Simulation summary

We ran HISS on Li3Te2 (P-3m1, #164) and found that its computed VBM–CBM gap is 0.0 eV.

We ran r²SCAN on ZrSn3S6Se2 (C2/m) and found that its average volume per atom is 25 A^3/atom.

We ran r²SCAN+D3(BJ) on W4S3Se5 (P3m1, #156) (+2.4% (0001) biaxial strain, out-of-plane dimension fixed) and found that its average nearest-neighbour interatomic distance is 2.487 Å, its minimum distance from Se to its nearest neighbors is 2.534 Å and its maximum distance from Se to its first-shell neighbors is 2.542 Å.

When NbRuO4 (Cmmm, #65) is calculated with HSE (remark: doubtful: the cells may be in different spin or electronic states, so their differences needn't come from the stated change), the lowest zone-centre optic mode frequency (negative when imaginary) is -141.6 cm-1.

We ran GGA-PBEsol on InGa3P2Sb2 (P-4m2, #115) and found that its formation enthalpy is -0.2 eV per atom.

We ran SevenNet-0 (machine-learned potential) on Cu2HgSnSe2Te2 (Fmm2, #42) (uniaxially strained by +1% along [010], zero transverse strain) and found that its strain energy E_s is 0.539 meV atom⁻¹ and its stress along the uniaxial loading direction (positive for tension) is 0.596 GPa.

We ran r²SCAN on CsBrF2 (R-3m, #166) (remark: without LO-TO splitting) and found that its maximum zone-center phonon frequency (no LO-TO splitting) is 449 cm-1.

When La2Zn3Cd (P-6m2, #187) is calculated with GGA-PBEsol, the formation enthalpy is -0.3 eV per atom.